* Ca7Bi3O2 (space group Cmmm): vdW-DF-cx volume 24 Å³/atom
* Au2TeS (space group Cm): r2SCAN+D4 volume 25 Å³/atom